Calculated properties

Task: estimate the r2SCAN+SOC result for a (10-10) slab of barium calcium fluoride BaCaF2 in R-3m (3.8 Å slab) (remark: doubtful).
Answer: workfunction 2.5 eV